We ran GW (G0W0@PBE) on O6Si2Ti (C2, No. 5) (+2% uniaxial strain along [010]) and found that its theoretical smallest direct gap is 7.368 eV. We ran LAK on mercuric hydride (P42/mnm, No. 136) and found that its theoretical smallest direct gap is 2.992 eV.